At the r2SCAN+rVV10 level, a surface F atom (bonded to Hf; accepting an H bond from O; 1.7 Å below the adsorbate-free surface's top heavy atom) beside intact adsorbed H2O2 on amorphous HfO2 with 6.7 F atoms/nm² (coverage 0.84 × 10¹⁴ cm⁻²) (remark: one small patch, and a learned potential made the glass; the surface is metastable, as it has a lower form; a bond of the surface opens) shows a fluorine–hafnium bond length of 2.01 angstrom and a H···A distance as acceptor A in O–H···A of 1.64 angstrom.